Calculated properties

* tantalum disilicide (P6_222), vacancy-mediated Sb diffusion, on Si's site, paired with a vacancy of Si, rich limits set by the pure elements or spontaneous vacancies, ignoring other compounds: RPBE on r2SCAN geometries (remark: the same calculation in r2SCAN missed its lab check; diffusion in real samples may be far faster) Ea for diffusion, equilibrium cv, Ta-rich 1.65 eV, Ea for diffusion, equilibrium cv, Si-rich 2.32 eV
* MoP (P-6m2), Be migration by the vacancy mechanism, on P's site, paired with a vacancy of P, rich limits set by the pure elements or spontaneous vacancies, ignoring other compounds: optB86b-vdW on r2SCAN geometries (remark: the same calculation in r2SCAN missed its lab check; diffusion in real samples may be far faster) Ea for diffusion, equilibrium cv, Mo-rich 3.86 eV, Ea for diffusion, equilibrium cv, P-rich 5.23 eV
* Ni2Al3 (P-3m1), vacancy-mediated Rh diffusion, on Al's site, paired with a vacancy of Al, rich limits set by the pure elements or spontaneous vacancies, ignoring other compounds: optB86b-vdW on r2SCAN geometries (remark: the same calculation in r2SCAN missed its lab check; diffusion in real samples may be far faster) Ea for diffusion, equilibrium cv, Ni-rich 2.87 eV, Ea for diffusion, equilibrium cv, Al-rich 3.90 eV
* titanium silicon carbide (P6_3/mmc), vacancy-mediated Mg diffusion, on Si's site, paired with a vacancy of Si: DFT-r2SCAN (remark: this method missed its lab check; diffusion in real samples may be far faster) diffusion activation energy at the equilibrium vacancy concentration, bulk Si reference 3.27 eV
* MoSi2 (I4/mmm), Mn migration by the vacancy mechanism, on Mo's site, paired with a vacancy of Mo, rich limits set by the pure elements or spontaneous vacancies, ignoring other compounds: RPBE on r2SCAN geometries (remark: the same calculation in r2SCAN missed its lab check; may not be converged with the cell's size; an upper bound; a lower path may be missing; diffusion in real samples may be far faster) Ea for diffusion, equilibrium cv, Mo-rich 9.27 eV, Ea for diffusion, equilibrium cv, Si-rich 7.89 eV
* zirconium (P6_3/mmc), vacancy-mediated Cd diffusion, on Zr's site, paired with a vacancy of Zr: RPBE on r2SCAN geometries (remark: the same calculation in r2SCAN missed its lab check on differences between solutes) activation energy of diffusion with equilibrium vacancies 2.73 eV, Ea for diffusion at constant cv 0.67 eV
* ScAl (Pm-3m), vacancy-mediated In diffusion, on Al's site, paired with a vacancy of Al, rich limits set by the pure elements or spontaneous vacancies, ignoring other compounds: DFT-r2SCAN (remark: this method missed its lab check; an upper bound; diffusion in real samples may be far faster) Ea for diffusion, equilibrium cv, Sc-rich 3.12 eV, Ea for diffusion, equilibrium cv, Al-rich 4.11 eV
* tungsten carbide (P-6m2), vacancy-mediated Re diffusion, on W's site, paired with a vacancy of W, rich limits set by the pure elements or spontaneous vacancies, ignoring other compounds: PBEsol on r2SCAN geometries (remark: the same calculation in r2SCAN missed its lab check; diffusion in real samples may be far faster) Ea for diffusion, equilibrium cv, W-rich 10.84 eV, Ea for diffusion, equilibrium cv, C-rich 10.35 eV